DFT results

Q: What does TASK give for a two-dimensional crystal of U2O4BrCl?
A: The ionization energy is 5.86 eV.

Q: What does r2SCAN meta-GGA give for substitutional W on the Mo site (WMo) in C15 ZrMo2 (Fd-3m) (W doping level: 25%)?
A: The a is 7.609 Å, the doped-site bond distance d_avg, averaged over the 6 nearest neighbours is 2.697 Å and the volume change per atom is 0.359 %.

Q: What does r2SCAN+rVV10 give for tetragonal VSiSb (P4/nmm)?
A: The average DOS within approximately ±0.2 eV of the Fermi level is 0.198 states/eV per atom.

Q: What does r2SCAN meta-GGA give for substitutional Te on the Al site (TeAl) (site 1 of 2) in monoclinic SrAl4O7 (strontium aluminum oxide) (C2/c) (substitution level 1/8)?
A: The substitutional energy is 8.76 eV.